| Crystal | System | Method | Remark | Result |
|---|---|---|---|---|
| antipolar Pbca phase of Hf₀.₅Zr₀.₅O₂ with Sr substituted on 3.12% of the cation sites and 1.56% of the O sites vacant for charge compensation | epitaxial constraint: polar phase (111), biaxial strain +3%, orientation of lowest energy for this phase, 1 SQS, Zr₁₆Hf₁₅SrO₆₃ | LDA | not checked against measurements | energy relative to the polar Pca21 film 0.8 meV per formula unit |
| gaseous Hf(MeCp)(NMe2)3 | name: tris(dimethylamido)(methylcyclopentadienyl)hafnium | binary-encounter-Bethe (BEB) theory on G0W0 levels//ωB97X-D3(BJ) | not checked against measurements | total electron-impact ionization cross section at 50 eV 45.2 Å²; total electron-impact ionization cross section at 70 eV 47.3 Å²; total electron-impact ionization cross section at 100 eV 45.7 Å²; total electron-impact ionization cross section at 200 eV 35.9 Å²; total electron-impact ionization cross section at 500 eV 20.9 Å²; total electron-impact ionization cross section at 1000 eV 12.6 Å² |
| gaseous BH3 | name: borane | G0W0@ωB97X-D3(BJ)//ωB97X-D3(BJ) | - | binding energy of occupied level 1 (counted from the highest, with levels of like energy grouped) 13.4 eV; binding energy of occupied level 2 (counted from the highest, with levels of like energy grouped) 18.3 eV |
| clean (110) surface of InP | O atom (bonded to H and O, and to In of the surface) of intact adsorbed H2O2, 0.68 nm⁻² coverage | r2SCAN on r2SCAN+rVV10 geometries | at best metastable, as a reacted form is lower | Bader charge of O (ground state) -0.70 e |